Calculated properties

crystal	case	theory	remark	quadrupole coupling C_Q of ¹⁷O [MHz]
In-Zn-O in the amorphous phase (In:Zn at. ratio 2:1)	O atom (bonded to 4 In; 3.10 Å from the defect) at an O vacancy holding one H (charge +1; as H on metal; the missing O was bonded to 4 In; nearest metals In at 1.9 Å, In at 2.1 Å, In at 2.4 Å, In at 2.6 Å and In at 3.3 Å)	HSE06 on r2SCAN geometries	such values missed their lab check; a learned potential made the glass	2.30